Within MACE-MPA-0 (machine-learned potential), the point defect Au_Pt in BaPtSi (space group #198) (1 in 8) is found to have a ΔE_sub of 1.14 eV.
Within DFT-LDA, the neutral point defect V_O in ZnLa2TiO6 (space group #148) (30-atom cell, from the pure elements) (remark: doubtful: it includes the strain energy of another functional's geometry) is found to have a formation energy E_f of 5.51 eV.